| Formula | Space group | Case | Theory | Remark | Result | expt. |
|---|---|---|---|---|---|---|
| ordered Ga0.2Al0.8N | No. 160 | - | r²SCAN | - | formation energy -1.43 eV per atom | - |
| CsAuP | C2/m | - | r²SCAN | - | magnetic moment 0.00 μB per atom | - |
| LaSr2N2 | No. 166 | - | vdW-DF-cx | - | volume 24.3 Å³ per atom | - |
| SrBi2O6 | P-31m | (0001) surface | r²SCAN | - | surface energy 0.74 J/m² | - |
| AlRe2Ta | No. 225 | - | r²SCAN | - | volume 15.2 Å³ per atom | - |
| W2La5O12 | No. 12 | - | r2SCAN+U | - | calculated Kane energy of the transition across the least direct gap 0.00 eV; calculated height of the onset of absorption above the band gap 0.38 eV; birefringence at 589 nm 0.257; refractive index at 589 nm 2.19 | - |
| Cu3Y2O6 | No. 12 | - | r2SCAN+U | - | largest atomic moment 0.68 μB; magnetisation 0.00 T; lead of parallel spins over the best other order -8 meV per magnetic atom | - |
| AgCu2Cd2V3O12 | I41/a | temperature: 300 | r²SCAN | without scattering by spins | lattice thermal conductivity in its best direction at 300 K by the Boltzmann equation in r2SCAN 1.26 W/(m K); mean lattice thermal conductivity with one isotope of each element at 300 K by the Boltzmann equation in r2SCAN 1.14 W/(m K); lattice thermal conductivity along a at 300 K by the Boltzmann equation in r2SCAN 1.26 W/(m K); lattice thermal conductivity along b at 300 K by the Boltzmann equation in r2SCAN 1.26 W/(m K); lattice thermal conductivity along c at 300 K by the Boltzmann equation in r2SCAN 0.90 W/(m K) | - |
| MgZn2As2 | I41/acd | temperature: 300 | Boltzmann equation in PET-MAD, on a structure that the potential relaxed and DFT didn't | - | mean lattice thermal conductivity at 300 K by the Boltzmann equation in a learned potential 1.29 W/(m K); lattice thermal conductivity in its best direction at 300 K by the Boltzmann equation in a learned potential 1.30 W/(m K); lattice thermal conductivity in its worst direction at 300 K by the Boltzmann equation in a learned potential 1.26 W/(m K); ratio of the best direction's lattice thermal conductivity to the worst's at 300 K by the Boltzmann equation in a learned potential 1.04; mean lattice thermal conductivity with one isotope of each element at 300 K by the Boltzmann equation in a learned potential 1.29 W/(m K); mean width of the phonons, as a share of their frequency, at 300 K by the Boltzmann equation in a learned potential 5.21 % | - |
| Zn2AuCs | No. 160 | spin-orbit: if heavy | the bands' velocities (r2SCAN, with PBEsol's spin-orbit correction) | - | plasma energy in r2SCAN, with any correction for spin-orbit coupling 4.79 eV | - |
| V2IrO6 | No. 136 | - | r²SCAN | - | formation energy -2.06 eV per atom | - |
| SnZr8Ba9O27 | No. 162 | - | HSE | - | calculated band gap 4.90 eV | - |
| Sc2AsSe | I41/amd | spin-orbit: if heavy | phonons alone in r2SCAN, at 300 K | - | phonon-limited resistivity at 300 K 20.28 μΩ cm; mean free path of electrons at 300 K in r2SCAN, with any correction for spin-orbit coupling 8.2 nm | - |
| Cs6Rb2HfSnO8 | P1 | - | r²SCAN | - | magnetic moment 0.00 μB per atom | - |
| (001)-oriented WTaSi4 surface | No. 123 | - | r²SCAN | - | surface energy 2.44 J/m² | - |
| GaAl3As4 | Pmn21 | - | HSE | - | calculated band gap 2.02 eV | Ga0.25Al0.75As (alloy, F-43m): band gap = 2.0 eV (300 K, indirect, Schottky barrier photoresponse) |